First-principles data

formula	case	theory	remark	electric quadrupole coupling constant C_Q of the O-17 nucleus [MHz]
amorphous InGaZnO4 cooled from the melt at 3 K/ps	O atom (bonded to 1 In, 1 Ga and 2 Zn; 2.49 Å from the defect) at an O vacancy holding two H (charge +2; as one H on metal and a hydroxyl; the missing O was bonded to 3 Ga; nearest metals Ga at 1.6 Å, Ga at 2.1 Å, Ga at 2.7 Å, Ga at 2.9 Å and In at 3.4 Å)	HSE06 on r²SCAN geometries	such values missed their lab check; a learned potential made the glass; includes a lasting rearrangement of the glass	-3.66